Calculated properties

Br3 Cs1 Zn1 [Pm-3m]
functional: r2SCAN+rVV10
ρ: 4.99 g/cm^3
formation energy ΔE_cp relative to the most competing phases: 76 meV/atom
cohesive energy (E_coh): 2.79 eV atom⁻¹

B3 La1 O6 [R3]
functional: DFT (r2SCAN)
r2SCAN-calculated ε_inf: 3.61

Al1 Be1 Rh1 [P-62m]
functional: DFT (r2SCAN)
magnetization M: 0.00 μ_B/atom

Pb1 Pd1 Pt7 Ru1 [I4/mmm]
functional: the learned potential PET-MAD, at its own relaxed structure and not DFT's
MLIP-relaxed volume: 15.85 A^3/atom
MLIP formation energy (MLIP-relaxed structures): -0.068 eV atom⁻¹
MLIP energy above competing phases (MLIP-relaxed structures): 24 meV/atom